{"formula": "full-Heusler SnMnNi2 (110) surface", "case": "thickness t = 6.4 Å", "xc": "DFT-PBE", "mean density of states in a window of roughly ±0.2 eV centred on E_F [states/eV per atom]": 0.627, "spin polarization near the Fermi level [%]": -11.37}
{"formula": "Mg2ZnCl6", "sg": "C2/m", "case": "sheet, 2 layers", "xc": "PBE+D3(BJ)", "calculated band gap E_g [eV]": 4.73}
{"formula": "Cu2Al3", "sg": "P-3m1", "xc": "SevenNet-l3i5 (machine-learned potential)", "heat of formation [eV atom⁻¹]": -0.18}
{"formula": "monoclinic ordered NbAs0.75P0.25 (010) surface", "sg": "No. 8", "case": "thickness t = 5.1 Å", "xc": "DFT-PBEsol", "WF [eV]": 4.51}